- PbScAlSnO6 (space group R3): DFT (r2SCAN) mean electron mass 1.13 m_e
- Na4MgCdCl8 (space group P2/m): TPSS mean electron mass 0.52 m_e
- WMoTe4 (space group Pmma): rSCAN (remark: doubtful) mean electron mass 0.48 m_e
- Hf4TiS10 (space group C2/m): DFT (LDA) (remark: doubtful: the gap is so narrow that the bands may be inverted) mean electron mass 0.69 m_e
- Te7Se2 (space group P1): DFT-PBE mean electron mass 0.08 m_e
- SnSiGeO6 (space group P1): DFT-PBEsol mean electron mass 0.47 m_e
- GaAl3As2Sb2 (space group Pm): PBE+D3 mean electron mass 0.08 m_e
- Sn2GeSSe5 (space group Cm): DFT (LDA) (remark: doubtful: the gap is so narrow that the bands may be inverted) mean electron mass 0.33 m_e
- 24H-CdI2, two-dimensional crystal, 3L: optB88-vdW mean electron mass 0.59 m_e
- SrPbTiSnO6 (space group R3m): DFT-PBE mean electron mass 0.83 m_e
- GeSb2SeTe3 (space group R3m), two-dimensional crystal, 1L: rev-vdW-DF2 (remark: doubtful: the k-points may have missed a band edge, or a crossing of bands) mean electron mass 0.10 m_e
- gamma-InSe, two-dimensional crystal, 3L: LDA (VWN) mean electron mass 0.13 m_e
- BaSrScTaO6 (space group F-43m): DFT (LDA) mean electron mass 0.51 m_e
- InGa2Al3P6 (space group P31m): DFT (LDA) mean electron mass 0.30 m_e
- LaScO3 (space group P21/m): DFT-PBEsol mean electron mass 0.74 m_e
- MgCdZn2Se3S (space group Cm): DFT-PBEsol mean electron mass 0.12 m_e
- Ga2AlPAs2 (space group Pm): DFT-PBEsol mean electron mass 0.08 m_e
- Ga3Al2As4Sb (space group Imm2): DFT (r2SCAN) mean electron mass 0.07 m_e
- molybdomenite (PbSeO3), two-dimensional crystal, 2L: rVV10 mean electron mass 0.56 m_e
- Hf2ZrS4TeSe (space group Cm): vdW-DF-C09 (remark: doubtful) mean electron mass 0.51 m_e
- InGa3As3Sb (space group Cm): DFT (r2SCAN) mean electron mass 0.03 m_e
- Mo4S6TeSe, two-dimensional crystal: WC mean electron mass 0.49 m_e
- CsKRb2I2Br2 (space group I-4m2): MS2 mean electron mass 0.41 m_e
- Al2GaPAs2 (space group P1): DFT (r2SCAN) (remark: doubtful) mean electron mass 0.33 m_e
- Cd2Al4S7O (space group R3m): DFT (r2SCAN) mean electron mass 0.27 m_e
- beta-Li3PO4: DFT-PBEsol mean electron mass 0.61 m_e
- Zn5S4Te (space group I-4m2): DFT-PBEsol mean electron mass 0.13 m_e
- GeO (space group P4/nmm), sheet, 1 layer: GLLB-SC mean electron mass 0.45 m_e
- MgZnHfSnO6 (space group R3): DFT-PBEsol mean electron mass 0.33 m_e
- Na2AlGaSi4O12 (space group C2): DFT-PBE mean electron mass 0.45 m_e
- SrHBr (space group P4/nmm): DFT (r2SCAN) mean electron mass 0.54 m_e
- HfSSe (space group C2/m): GLLB-SC (remark: doubtful) mean electron mass 0.53 m_e